Calculated properties

With SevenNet-l3i5 (machine-learned potential), we obtain for Pt3Al5 (space group Cmmm) a modulus of rigidity (Hill average) of 20.99 GPa, a Young's modulus E in the Hill approximation of 60.07 GPa, a Voigt-Reuss-Hill Poisson ratio ν_VRH of 0.431, a speed of sound (longitudinal, polycrystalline) of 4.133 km s⁻¹, a polycrystalline transverse sound velocity of 1.440 km s⁻¹ and a Debye temperature from elastic wave velocities of 198.6 K.
With LDA, we obtain for boron triiodide (BI3) (space group P6_3/m) (at 8 GPa) a modulus of rigidity (Hill average) of 28.06 GPa, a Young's modulus E in the Hill approximation of 71.74 GPa, an elastic stiffness coefficient c11 of 109.5 GPa, an elastic stiffness coefficient c12 of 33.36 GPa and an elastic stiffness coefficient c13 of 29.28 GPa.
With PET-MAD-S 1.6 (machine-learned potential), we obtain for RbVN2 (space group Fd-3m) a modulus of rigidity (Hill average) of 41.14 GPa, a Young's modulus E in the Hill approximation of 110.2 GPa, an elastic stiffness coefficient c11 of 144.7 GPa, an elastic stiffness coefficient c12 of 99.48 GPa, an elastic stiffness coefficient c44 of 61.42 GPa and a Voigt-Reuss-Hill Poisson ratio ν_VRH of 0.340.
With PET-OMat-S (machine-learned potential), we obtain for Pb5SSe4 (space group I4/m) a modulus of rigidity (Hill average) of 23.11 GPa, a Young's modulus E in the Hill approximation of 59.24 GPa, an elastic stiffness coefficient c11 of 97.46 GPa, an elastic stiffness coefficient c12 of 25.55 GPa, an elastic stiffness coefficient c13 of 12.86 GPa and an elastic stiffness coefficient c33 of 110.2 GPa.